First-principles data

## N-decorated O vacancy near the interface of amorphous HfO2 on amorphous SiO2, distance from interface 1 into the amorphous SiO2: 1.5 Å
TASK results
remark: one site in one model; shallow levels aren't counted
lowest-formation-energy charge state with the Fermi level at the valence band edge of amorphous HfO2: 1 e
defect charge state with the Fermi level at the conduction band edge of amorphous HfO2: -1 e

## α-cristobalite SiO2(101) slab bearing 4.9 single silanols (≡Si-OH) per square nanometer of surface, band of the rock of CH3 bonded to Si (mixed with the antisymmetric Si-C stretch of CH3 bonded to Si; the 3rd highest in wavenumber of 3 such; 2 modes per cell) at the reacting site before the step O-SiMe3* + ZrCl4 → O-ZrCl3* + SiMe3Cl (earlier: SiMe3(NMe2) binds at O-H and loses NMe2 as HNMe2), lateral cell size 1.6 nm²
r2SCAN+rVV10 results
remark: not checked against measurements; less sure, as it couples to atoms that were held
out-of-plane IR intensity per cell: 0.1 km/mol

## the reaction MoOF4* → MoOF3* + F* on Mo(110) precovered with 10.7 Si per nm², 1.12 nm² cell
rev-vdW-DF2 results
remark: this method missed its lab check on clean surfaces' barriers; it binds differently on the clean surface
coverage-induced shift of the transition-state energy from its clean-surface value, both relative to the gas phase: 2.67 eV

## CpTa(CO)4 + CH3OH gas-phase protolysis to Ta(CH3O)(CO)4 + CpH
ωB97M-V//ωB97X-D3(BJ) results
remark: this method missed its lab check on transition metals' reaction enthalpies
heat of reaction ΔH at 298 K: 115.7 kJ mol⁻¹
Gibbs free energy of reaction at 100 °C and 1 bar: 110.8 kJ mol⁻¹
Gibbs free energy of reaction at 200 °C and 1 bar: 109.6 kJ mol⁻¹
Gibbs free energy of reaction at 300 °C and 1 bar: 108.5 kJ mol⁻¹
Gibbs free energy of reaction at 400 °C and 1 bar: 107.5 kJ mol⁻¹

## clean AlN(10-10), ordered monolayer of the carboxylic acid C12H25NO2 (R-COOH → RCOO* + H*, R = 11-aminoundecyl, H* on a surface anion)
BEEF-vdW on rev-vdW-DF2 geometries results
remark: not checked against measurements; a small difference, which magnifies errors
reaction energy ΔE_r per molecule inserted into the monolayer (from 2.59 to 3.24 molecules/nm², negative if downhill): -5.1 eV
reaction energy ΔE_r per molecule inserted into the monolayer (from 3.24 to 4.32 molecules/nm², negative if downhill): -2.8 eV

## hydroxylated monoclinic ZrO2(-111) slab carrying 4.5 bridging OH groups per square nanometer, band of the bend of OH bonded to Hf and two Zr (the lower in wavenumber of 2 such; one mode per cell) at the reacting site after the step O-H* + O-HfCl3* → (O)2HfCl2* + HCl (earlier: HfCl4 binds at O-H and loses Cl as HCl), lateral cell size 1.3 nm²
rev-vdW-DF2 results
remark: such values missed their lab check in r2SCAN+rVV10; the product may have lower forms
harmonic frequency: 586 1/cm

## periclase (magnesium oxide), Ga on the Mg site neighboring an O-site vacancy (Ga_Mg–V_O), charge 0, spin 1/2, about C4v symmetry, nucleus: O with 5 Mg at 2.03 to 2.11 Å and 1 Ga at 2.23 Å, 2.23 Å from the atom with the most spin, mean of 4 alike
HSE06 results
p contribution to the site's PAW-sphere spin magnetisation: 0.028 electrons

## zinc-blende GaAs (F-43m), interstitial W, charge +3, spin 3/2, about Td symmetry, nucleus: As with 4 Ga at 2.45 to 2.47 Å, 6.33 Å from the atom with the most spin, mean of 24 alike
HSE06 results
⁷⁵As nuclear quadrupole coupling constant: 13.2 MHz
quadrupolar asymmetry parameter η_Q: 0.55
N↑ − N↓ in the atom's Voronoi cell: 0.002 electrons
p contribution to the site's PAW-sphere spin magnetisation: 0.001 electrons

## clean monoclinic HfO2(-111) surface, Cl atom (bonded to 2 Hf of the surface) of reacted WCl6 (split into Cl5W (on Hf and O) and Cl (on Hf)), θ = 0.76 nm⁻²
r2SCAN on r2SCAN+rVV10 geometries results
remark: other products may be lower
ground-state Bader charge of Cl: -0.67 e
final-state partial charge on Cl from Bader analysis, including the charge of the core hole: 0.03 e
adsorbate's uptake of Bader electrons in response to core ionisation (overstates the charge transfer): 0.16

## Si32C16O48H32 model of organosilicate glass (SiCOH) in which one bridge in four is CH2, reaction Si-C + H2S → Si-SH + H-C of one molecule with one Si-C bond, single site chosen for a low-energy product: bond length 1.9 Å, Si under attack with 1 O and 3 C neighbors, departing C with 2 H and 2 Si neighbors and angles to the bond of 108°, 109° and 117°
r2SCAN+rVV10 results
remark: this method missed its lab check on reaction energies; the glass is a bond-switching model
energy of reaction from the separated gas molecule and glass, negative when energetically favored: -0.64 eV

## amorphous phase of In-Ga-Zn-O with 2:3:1 cation stoichiometry, In atom (bonded to 6 O; 3.71 Å from the defect) at interstitial H (charge -1; as H on metal; nearest metals Ga at 1.7 Å, In at 1.9 Å, Ga at 2.8 Å, Ga at 3.0 Å and Ga at 3.0 Å)
r2SCAN results
remark: not checked against measurements; a learned potential made the glass; usually not the lowest form at this charge; without the cell's charged background, about 0.2 eV higher per unit of positive charge; with the core hole its sign may differ
initial-state In 1s core-level binding energy shift relative to the In average in the defect-free film: 0.42 eV
In 1s binding energy shift without final-state effects, relative to the same atom in the absence of the defect: -0.24 eV

## a-InGaO (In:Ga = 1:2), Ga atom (bonded to 4 O; 2.78 Å from the defect) at interstitial H (charge -1; as a hydroxyl; nearest metals Ga at 2.5 Å, In at 2.6 Å, Ga at 2.8 Å, In at 2.9 Å and Ga at 2.9 Å)
LAK on r2SCAN geometries results
remark: such values missed their lab check; a learned potential made the glass; metals trap two of the electrons, and in HSE06 such forms are almost never as stable as charge +1; includes a lasting rearrangement of the glass; the sign means little, as η is near 1
⁷¹Ga NMR quadrupolar coupling parameter C_Q: -11.1 MHz